crystal & space group & case & experiment & functional & remark & result \\
\hline
GeSi7C8 & Pm & on the lattice of SnSi7C8 & - & DFT-r2SCAN & - & lowest zone-centre optic mode frequency (negative when imaginary) 166.6 cm^-1; mean clamped-ion dielectric constant 6.876; mean long-wavelength refractive index 2.622 \\
PbGe$_{9}$ & Imm2 & - & - & DFT-r2SCAN & - & heat of formation 0.07 eV per atom \\
Ag$_{2}$PbSnS$_{4}$ & C2/m & - & - & PET-OMat-S (machine-learned potential) & without LO-TO splitting & highest-frequency Γ mode without LO–TO splitting 243 cm^-1 \\
ScGaAl$_{2}$N$_{4}$ & Pm & +1.5% (010) biaxial strain & - & DFT-PBEsol & - & lowest zone-centre optic mode frequency (negative when imaginary) 141.8 cm^-1; mean clamped-ion dielectric constant 5.622; mean long-wavelength refractive index 2.371 \\
LaNi$_{4}$Cu & P$\bar{6}$m2 & uniaxially strained by +1.5% along [0001], zero transverse strain & unstrained LaNi4Cu (Haucke compound, P6/mmm): band gap = 0 eV (a metal, no gap) & DFT (LDA) & - & calculated E$_{g}$ 0.00 eV \\
Pd$_{3}$CoB$_{4}$ & Pm & - & - & DFT-r2SCAN & doubtful: it includes the strain energy of another functional's geometry & heat of formation -0.03 eV per atom \\
Ba$_{2}$InVO$_{6}$ & P$\bar{3}$m1 & - & - & DFT-r2SCAN & - & net spin moment 0.00 Bohr magnetons per atom \\
WSSe & - & sheet, ε$_{biax}$ = -1.6% in plane & - & Stillinger-Weber (force field) & without LO-TO splitting & highest-frequency Γ mode without LO–TO splitting 482 cm^-1 \\